DFT results

film of orthorhombic Ag₃Sn(001) on hexagonal Ti(101̄0) by r2SCAN+rVV10 → work of separation 3.38 J/m², shortest distance across 2.86 Å, contact potential 0.538 eV
film of bcc K(100) on orthorhombic HfSi(210) by r2SCAN+rVV10 → work of separation 0.738 J/m², shortest distance across 3.21 Å, contact potential -1.97 eV